HSE06 hybrid DFT predicts that Ca2Ru4Ge2AsP (Amm2) has a cell volume per atom of 17.3 Å^3/atom.

DFT (PBEsol) gives In$_2$Ga$_2$N$_3$Sb (Amm2, #38) a cell volume per atom of 17.2 Å^3/atom.

DFT (PBEsol) gives BaSrPdO$_2$Se (I4/mmm, #139) a cell volume per atom of 19.5 Å^3/atom.

HSE06 hybrid DFT predicts that Pt$_3$Rh (Pm-3m, #221) (external pressure of 4 GPa) has a cell volume per atom of 14.5 Å^3/atom.